DFT results

r²SCAN gives the S_Ru substitution at the CSL Σ9 (221)[1-10] symmetric tilt boundary in RuAl (CsCl structure) (substituting on the most open Ru site, one solute atom per 0.80 nm²) (remark: not checked against measurements; the solute relaxes over 1 Å off that site) a solute binding energy relative to a substitutional site in bulk RuAl, negative if bound of -0.54 eV.